First-principles data

Calculations on Cl6KRbTc in P-31c, No. 163 with DFT-HSE06 yield a calculated min. direct gap of 3.42 eV.
With r2SCAN+U, we obtain for Ca2HfMoO6 in P21/c, No. 14 a calculated min. direct gap of 1.57 eV and a calculated energy gap including spin-orbit interaction of 1.52 eV.
With r2SCAN+rVV10, we obtain for GaI6U in C2/m, No. 12 a heat of formation of -0.77 eV/atom.
Calculations on MoO9Sr3Ti2 in C2/m, No. 12 with r2SCAN+U yield a mean atoms-in-molecules (AIM) basin volume for Sr of 15.8 Å³, a mean atoms-in-molecules (AIM) basin volume for Ti of 6.6 Å³, a mean atoms-in-molecules (AIM) basin volume for Mo of 9.9 Å³ and a mean atoms-in-molecules (AIM) basin volume for O of 12.6 Å³.